According to r²SCAN+rVV10, potassium zinc tin telluride (K2ZnSnTe4) (I-42m, no. 121) has a magnetic moment per atom of 0.00 μ_B/atom.
At the r²SCAN, from the optical spectrum level, Be12SiB6 (P3m1, no. 156) shows a free-carrier plasma energy of 4.12 eV.
According to r²SCAN, the (211) surface of LaAcAl2O6 (Fm-3m) has a surface energy per unit area of 1.55 J/m^2.
According to r²SCAN+rVV10, the (001) surface of cesium yttrium cadmium telluride (CsYCd2Te4) (C2/m, no. 12) has a surface energy per unit area of 0.20 J/m^2.
At the r²SCAN+rVV10 level, HgAsP (Pna2_1, no. 33) shows a calculated VBM–CBM gap of 0.90 eV.
According to HSE, Lu3O4F (C2/c) has a calculated VBM–CBM gap of 3.84 eV.
According to r²SCAN, the (211) surface of CuAl2-type Ta2Ni (without spin polarization) has an electron work function of 4.45 eV.
According to r²SCAN, the (10-10) surface of Ra2SiO4 (P-3m1, no. 164) (remark: perhaps lowered by a distortion) has a surface energy per unit area of 0.69 J/m^2.
At the r²SCAN level, HfTiO4 (I41/a) shows a static dielectric constant ε0 of 28.1. As measured, HfTiO4 (Pbcn) has a static permittivity of 33.3 (ceramic, quenched (high) form).
At the HSE level, Zn5BeSe4Br4 (Cmm2, no. 35) shows a cell volume per atom of 27.2 Å³/atom.
At the r²SCAN level, Ga3P3N8 (P-1, no. 2) shows a calculated VBM–CBM gap of 4.07 eV.
At the HSE level, zincblende magnesium selenide shows a magnetic moment per atom of 0.00 μ_B/atom.
According to HSE, BaCaAlTaO6 (F-43m, no. 216) has a calculated VBM–CBM gap of 5.18 eV.
At the HSE level, La2BeB2O7 (P-42_1m, no. 113) shows a calculated minimum direct band gap of 6.65 eV, a calculated Eg^SOC of 6.55 eV, a volumetric mass density of 5.36 g cm⁻³ and a formation energy with respect to competing phases of 88 meV per atom.
According to GGA-PBEsol, sodium calcium niobium nitride (Na2CaNb3N6) (C2/m, no. 12) has a calculated VBM–CBM gap of 0.00 eV.
At the r²SCAN level, SiB (P6_3/mmc, no. 194) shows a volumetric mass density of 3.14 g cm⁻³, a formation energy with respect to competing phases of 771 meV per atom, a cohesive energy per atom of 4.69 eV/atom and a Fermi-level density of states of 0.29 per eV per atom.